Simulation summary

According to DFT-PBE, Ni(Co) in CsCl-type CoAl (6.25% Ni substitution) (remark: doubtful) has a density of electronic states g(E) within roughly 0.4 eV on either side of the Fermi level of 0.475 states/eV per atom. At the DFT (LDA) level, orthorhombic Ti3Mo3Ga4 in #38 shows a density of electronic states g(E) within roughly 0.4 eV on either side of the Fermi level of 0.509 states/eV per atom. According to DFT-PBE, the cubic LuIn3 (111) surface in #221 (10.3 Å slab) has an electron work function of 4.03 eV. According to DFT-PBE, trigonal TaMo2WCN3 in #156 has a mean atomic volume of 10.5 Å^3/atom. At the r²SCAN+D3(BJ) level, tetragonal Hf4N3 in #139 shows a density of electronic states g(E) within roughly 0.2 eV on either side of the Fermi level of 0.417 states/eV per atom. According to DFT-PBEsol, Co2PdNi in R-3m has a unit-cell parameter a of 2.554 angstrom, a c-axis length of 49.35 angstrom, a density of 10.11 g/cm^3, a mean nearest-neighbor separation of 2.464 angstrom and a shortest interatomic distance d_min of 2.431 angstrom. Experimentally, bulk GaN (wurtzite, P63mc) has a band gap of 3.4 eV (at Γ). At the HSE06@PBE level, the wurtzite GaN (10-10) surface (8.3 Å slab) shows a calculated lowest direct band-gap energy E_dir of 2.876 eV. According to DFT-PBEsol, neutral V(Se) in rhombohedral SnCdSeTe in #160 (relative to the pure elements, supercell of 28 atoms) has an E_form of 2.04 eV. According to DFT (LDA), the (001) surface plane of erlichmanite (OsS2) (8.5 Å slab) has an electron affinity χ of 4.69 eV. According to DFT-r2SCAN, the GaSb-I (110) surface (11.0 Å slab) has a surface energy σ of 0.57 J/m2. According to DFT-PBEsol, the (10-10) surface of NiZnSn2 in P-3m1 (3.6 Å film) has a density of electronic states g(E) within roughly 0.2 eV on either side of the Fermi level of 0.679 states/eV per atom. Experiment gives TiN (Fm-3m) a work function of 4.7 eV. According to DFT-PBEsol, the rock-salt TiN (110) surface (7.5 Å slab) has an electron work function of 2.88 eV. According to SevenNet-0 (machine-learned potential), orthorhombic W2MoSi6 in #69 has a Hill-averaged shear modulus GH of 62.43 GPa and a VRH-averaged elastic modulus E of 170.8 GPa. At the optB88-vdW level, a neutral Re vacancy in MoReS2Te2 in Imm2 (24-atom cell, from the pure elements) (remark: doubtful: it includes the strain energy of another functional's geometry) shows an E_form of 2.03 eV. At the DFT (LDA) level, tetragonal HfZrO4 in #119 shows a calculated VBM–CBM gap of 4.01 eV. According to DFT-PBEsol, the (100) surface of Sr2ZrTiO6 in I4/m (11.2 Å film) has an E_vac − E_VBM of 6.18 eV. According to WC, the hexagonal Fe3Sn (0001) surface in #194 (8.5 Å slab) has an electron work function of 4.42 eV. According to PET-MAD-S 1.6 (machine-learned potential), a neutral Cu-on-S antisite (next to 1 Li and 3 Zr) in LiCuZr4S8 in I-4m2 (28-atom cell, from the pure elements) has an E_form of 4.45 eV. According to PET-OMAD-S (machine-learned potential), the (10-10) surface of Ti3Ta3Ru4Cu2 in P-3m1 (11.4 Å film) has a surface energy σ of 2.30 J/m2. In experiments on Nb4AlC3 (P63/mmc), a = 3.123, c = 24.109 Å (413 MAX phase). At the DFT-PBE level, Nb4AlC3 in P63/mmc shows a unit-cell parameter a of 3.141 angstrom and a c-axis length of 24.27 angstrom. In experiments on Nb (Im-3m), the mean surface energy is 2.1 J/m² (high temperature, near melting point). At the SevenNet-0 (machine-learned potential) level, the (001) surface of Nb in Im-3m (16.5 Å film) shows a surface energy σ of 2.63 J/m2. At the DFT-PBEsol level, Pd(Pt) in L10 PtZn in #123 (6.25% Pd substitution) shows a density of electronic states g(E) within roughly 0.4 eV on either side of the Fermi level of 0.222 states/eV per atom. According to DFT-PBEsol, monoclinic VPd3Ni2Si2Ge in #6 has a magnetization M of 0.16 Bohr magnetons per atom. According to PET-OMAD-S (machine-learned potential), the (001) surface of CaWO4 in I41/a (11.5 Å film) has a surface energy σ of 0.48 J/m2.